1. isolated neutral Ni–Rh diatomic system, lowest electronic state found, head-on collision, vs. center-of-mass energy: scalar-relativistic PBE0 (remark: not checked against measurements) closest-approach distance at 1000 eV 0.605 angstrom, closest-approach distance at 3000 eV 0.4321 angstrom
2. the gas-phase reaction WCl5(NEt2) → WCl5 + NEt2: a collision-limit estimate on r²SCAN-D4//PBE0-D3(BJ) (remark: not checked against measurements; spin-orbit coupling is treated only roughly) log10 of the upper limit to the high-pressure-limit rate constant (s⁻¹) at 200 °C -2.3, log10 of the upper limit to the high-pressure-limit rate constant (s⁻¹) at 300 °C 1.5, log10 of the upper limit to the high-pressure-limit rate constant (s⁻¹) at 400 °C 4.3
3. pristine Rh(111), C atom (in C6H18HfN3; bonded to 3 H and N; C-N 1.45 Å) of the adsorbed product of the step Hf(NMe2)4 → Hf(NMe2)3* + NMe2*, adsorbed at a surface density of 1.01 × 10¹⁴ per cm²: r²SCAN on r²SCAN+rVV10 geometries (remark: the product may have lower forms; the hole is probably overscreened in this small cell) C Bader charge (core-hole state, incl. hole charge) -0.75 e, Bader electron gain ΔN of the adsorbate in response to core ionization (overestimates the transferred charge) 0.64
4. gaseous SnF2(OH), name: difluoro(hydroxo)tin: B2GP-PLYP-D3(BJ)//ωB97X-D3(BJ) (remark: not checked against measurements) IE_v 10.38 eV, adiabatic ionisation energy 9.39 eV, E(neutral) − E(anion) with both at the neutral equilibrium geometry 3.06 eV, adiabatic electron affinity (EA_a) 3.78 eV, VDE (anion) 4.33 eV
5. gaseous TiPh(NMe2)3: PBE0-D3(BJ) coordination bond length Ti-C, central atom to ligand 2.120 angstrom, coordination bond length Ti-N, central atom to ligand 1.884 angstrom, IAO atomic charge at the Ti center 1.30 e, net atomic charge of the central titanium atom by Bader partitioning 2.07 e
6. 4-atom Sn nucleus on H-terminated Si(111) (1 H per top Si), unreacted with the surface: HSE06+D3(BJ)//r²SCAN+rVV10 (remark: the same calculation in r2SCAN+rVV10 missed its lab check; rests on an intact structure that is metastable against reacting with the surface; the flat form isn't level) energy of the heaped or upright form less the flat-lying form 0.35 eV
7. amorphous indium gallium zinc oxide with an atomic ratio of In:Ga:Zn = 1:2:1, Ga atom (neighbours O at 1.83, 1.83, 1.84 and 1.86 Å; nearest metal Zn at 3.09 Å; 4.48 Å from the defect) at an O vacancy (charge +1; the missing O was bonded to 3 Ga; nearest metals Ga at 1.8 Å, Ga at 1.8 Å, Ga at 2.4 Å, Ga at 3.3 Å and Zn at 3.4 Å): r2SCAN meta-GGA (remark: not checked against measurements; a learned potential made the glass; this method's Ga and In couplings were 30 to 70% too small in two measured radicals; the isotropic part lacks core polarization; this form is never the stable one in HSE06) isotropic hyperfine parameter for ⁶⁹Ga 23.4 MHz, smallest-magnitude principal value of the ⁶⁹Ga hyperfine tensor 21.9 MHz, principal ⁶⁹Ga HFCC (middle in magnitude) 22.1 MHz, ⁶⁹Ga hyperfine coupling Azz (largest-magnitude principal value) 26.0 MHz
8. amorphous Al2O3 on an amorphous InGa3Zn2O8 substrate, O atom (bonded to 4 Al at 1.87 to 2.25 Å; 2.5 Å into the amorphous Al2O3 from the interface) in a stack: HSE06 ΔSCF (remark: atoms' shifts narrowly missed their lab check; one small model of the interface; includes this model's interface dipole) ΔBE(O 1s) vs. the amorphous InGa3Zn2O8 interior mean 1.12 eV